DFT results

Crystal & Space group & Theory & Result \\
\hline
C14H8Cl4N2OS & P-1 & r2SCAN+rVV10 & 2p orbital population per N atom (occupied states) 3.7; N 2p-band center vs. VBM (occupied states) -6.32 eV; 3p orbital population per S atom (occupied states) 4.4; S 3p-band center vs. VBM (occupied states) -1.23 eV; 3p orbital population per Cl atom (occupied states) 5.0; Cl 3p-band center vs. VBM (occupied states) -3.36 eV \\
Al$_{6}$Zn$_{3}$La$_{2}$ & P-62m & r²SCAN & 5d orbital population per La atom (occupied states) 2.5; occupied La 5d band centre relative to E$_{F}$ -2.08 eV; 4f orbital population per La atom (occupied states) 0.1; occupied La 4f band centre relative to E$_{F}$ -1.58 eV; 3d orbital population per Zn atom (occupied states) 9.9; occupied Zn 3d band centre relative to E$_{F}$ -7.63 eV \\
Hf$_{2}$MgScN & P4/mmm & r²SCAN & 3d orbital population per Sc atom (occupied states) 1.9; occupied Sc 3d band centre relative to E$_{F}$ -1.75 eV; 5d orbital population per Hf atom (occupied states) 3.1; occupied Hf 5d band centre relative to E$_{F}$ -1.98 eV; 2p orbital population per N atom (occupied states) 4.1; occupied N 2p band centre relative to E$_{F}$ -5.11 eV \\
Al$_{2}$Ta & Pnma & r²SCAN & 5d orbital population per Ta atom (occupied states) 4.3; occupied Ta 5d band centre relative to E$_{F}$ -2.55 eV; 3p orbital population per Al atom (occupied states) 2.1; occupied Al 3p band centre relative to E$_{F}$ -4.07 eV \\
LiCe(CN2)2 & P21/m & r²SCAN & 2p orbital population per N atom (occupied states) 3.9; N 2p-band center vs. VBM (occupied states) -4.95 eV \\
Bi$_{3}$Ca$_{4}$Ba$_{2}$F$_{2}$ & I4/mmm & r2SCAN+rVV10 & 2p orbital population per F atom (occupied states) 5.8; occupied F 2p band centre relative to E$_{F}$ -8.41 eV \\
Sc$_{2}$LaO$_{2}$N & P-3m1 & r²SCAN & 2p orbital population per O atom (occupied states) 4.9; occupied O 2p band centre relative to E$_{F}$ -5.92 eV; 2p orbital population per N atom (occupied states) 4.3; occupied N 2p band centre relative to E$_{F}$ -4.21 eV \\
Cu$_{2}$La$_{2}$O$_{5}$ & C2/m & r2SCAN+U & 5d orbital population per La atom (occupied states) 1.2; La 5d-band center vs. VBM (occupied states) -2.70 eV; 4f orbital population per La atom (occupied states) 0.2; La 4f-band center vs. VBM (occupied states) -1.62 eV; 3d orbital population per Cu atom (occupied states) 9.2; Cu 3d-band center vs. VBM (occupied states) -3.74 eV \\
Cm$_{2}$CF$_{2}$ & P-3m1 & r²SCAN & number of electrons in occupied 6d states per curium atom 1.5; ε_6d − E$_{VBM}$ (Cm, occupied states) -3.17 eV; number of electrons in occupied 5f states per curium atom 7.1; ε_5f − E$_{VBM}$ (Cm, occupied states) -2.35 eV; 2p orbital population per C atom (occupied states) 3.3; C 2p-band center vs. VBM (occupied states) -0.75 eV \\
Al$_{6}$PdLa$_{2}$Si$_{4}$ & R-3m & r²SCAN & 5d orbital population per La atom (occupied states) 2.2; occupied La 5d band centre relative to E$_{F}$ -2.74 eV; 4f orbital population per La atom (occupied states) 0.2; occupied La 4f band centre relative to E$_{F}$ -1.94 eV; 4d orbital population per Pd atom (occupied states) 9.3; occupied Pd 4d band centre relative to E$_{F}$ -4.62 eV \\
Al$_{2}$ZnCu$_{4}$Hf & R-3m & r²SCAN & 5d orbital population per Hf atom (occupied states) 3.4; occupied Hf 5d band centre relative to E$_{F}$ -2.36 eV; 3d orbital population per Cu atom (occupied states) 9.7; occupied Cu 3d band centre relative to E$_{F}$ -3.65 eV; 3d orbital population per Zn atom (occupied states) 10; occupied Zn 3d band centre relative to E$_{F}$ -7.80 eV \\
In$_{2}$Au$_{9}$La$_{3}$ & Immm & r²SCAN & 5s orbital population per In atom (occupied states) 1.3; occupied In 5s band centre relative to E$_{F}$ -5.80 eV; 5p orbital population per In atom (occupied states) 2.3; occupied In 5p band centre relative to E$_{F}$ -3.39 eV \\
antipovite (Cu$_{5}$O$_{10}$P$_{2}$) & - & r²SCAN & 3d orbital population per Cu atom (occupied states) 9.2; Cu 3d-band center vs. VBM (occupied states) -2.13 eV; 3p orbital population per P atom (occupied states) 1.1; P 3p-band center vs. VBM (occupied states) -6.28 eV; 2p orbital population per O atom (occupied states) 5.1; O 2p-band center vs. VBM (occupied states) -4.11 eV \\
Sc6Ru5Ge & Immm & r²SCAN & 4p orbital population per Ge atom (occupied states) 3.2; occupied Ge 4p band centre relative to E$_{F}$ -3.04 eV \\
Rb$_{6}$I$_{2}$BrCl$_{3}$ & C2/m & r2SCAN+rVV10 & 3p orbital population per Cl atom (occupied states) 5.8; Cl 3p-band center vs. VBM (occupied states) -1.46 eV \\
SnGe3Se4 & Pmn21 & r2SCAN+rVV10 & 5s orbital population per Sn atom (occupied states) 1.8; Sn 5s-band center vs. VBM (occupied states) -6.10 eV; 5p orbital population per Sn atom (occupied states) 1.8; 4s orbital population per Ge atom (occupied states) 1.8; Ge 4s-band center vs. VBM (occupied states) -7.16 eV; 4p orbital population per Ge atom (occupied states) 2.0 \\